With DFT (r2SCAN), we obtain for HfZr₃O₈ (P4̄m2, no. 115) a computed band gap of 4.69 eV. Calculations on In₂TeSe (R3m, no. 160) (under an applied pressure of 2 GPa) with LDA (VWN) yield a computed band gap of 0.00 eV. With HSE06@PBE, we obtain for α-GaN (under biaxial strain of -1% in the (0001) plane) a computed band gap of 3.28 eV. In experiments on unstrained GaN (2H, P63mc), the band gap is 3.4 eV. Calculations on rock-salt NaCl (Fm-3m) (+2% uniaxial strain along [001]) with HSE06@PBE yield a computed band gap of 6.43 eV. When unstrained NaCl (rock-salt, Fm-3m) is measured, the band gap is 8.5 eV (approximate).